Compound & Space group & System & Theory & Remark & Result \\
\hline
MgNiO2 & I41/amd & +2% biaxial strain in the (001) plane, other dimensions held & AM05+SOC & not the ground state & density of states within about 0.2 eV of the Fermi level 0.428 states/eV per atom; largest spin moment on one atom 1.319 μB; largest orbital moment on one atom, in size 0.148 μB \\
RhPtAl2 & Cmmm & on the lattice of RhNiAl2 & optPBE-vdW & - & density of states within about 0.2 eV of the Fermi level 0.485 states/eV per atom; mean Fermi velocity 5.665 10⁵ m/s \\
Rh2ZnIn & P4/mmm & -1% biaxial strain in the (110) plane & SCAN & - & density of states within about 0.2 eV of the Fermi level 0.301 states/eV per atom; mean Fermi velocity 6.658 10⁵ m/s \\
C40 VSi2 & P6222 & +2.4% uniaxial strain along [11-20], other dimensions held & DFT-PBEsol & - & density of states within about 0.2 eV of the Fermi level 0.580 states/eV per atom; energy relative to the unstrained cell 8.320 meV/atom; uniaxial stress, positive in tension 8.659 GPa \\